First-principles data

Formula; Case; Method; Remark; log10 θ_eq of the intact molecule at 250 °C, neglecting reactions
Ru (0001), bare; "HfCl4 adsorbed on a full inhibitor layer of p-toluidine (bound by toluidine → C7H8N* + ½ H2; 1.9 per nm²), less one molecule per cell,, surface cell area 1.57 nm², p = 10 Pa"; transition-state theory on r2SCAN+rVV10; "not checked against measurements; with estimated vibrations"; 0.0